Crystal, Symmetry, Case, experimental value, Functional, Remark, Computed bandgap energy [eV]
ZrS2IBr, P-1, "sheet, 1 layer", -, HSE06+D3, -, 2.5
V3Mo, -, "(100) thin film, approximately 9 Å thick, {100} in cubic notation, with tantalum replacing the outermost vanadium", -, r2SCAN, -, 0.0
Y4Au3Zn, P4/mmm, "(110) surface, 7.5 Å film", -, HSE12s, -, 0.0
Mg2Zn3Al2, -, "(010) film, about 10 Å thick (on the ordered crystal's own axes), with Hg for the outermost Mg", -, BEEF-vdW, -, 0.0
(001) lanthanum tantalate surface, I4_1/a, 8.6 Å thick, -, N12-SX, -, 6.0
Cu2GeTeSe2, Cmc2_1, -, -, HSE06, -, 0.8
(11-20) ordered Mg0.25Hg0.5Zn0.25S surface, R3m, 6.0 Å thick, -, HISS, -, 3.1
GdNi3PdIn, R3m, -, -, HISS, -, 0.0
(110) Mo3Cr surface, P4/mmm, 4.3 Å thick, -, HISS, -, 0.0
(110) Mn2Fe3Pt2Ni3 surface, P4mm, 7.3 Å thick, -, r2SCAN+rVV10, not the ground state, 0.0
MgTi5, P-6m2, "(11-20) surface, 4.4 Å film", -, HISS, -, 0.0
InSbSe3, Cmc2_1, -, "InSbSe3 (α, orthorhombic): band gap 1.1 eV", HSE06+D3, -, 0.8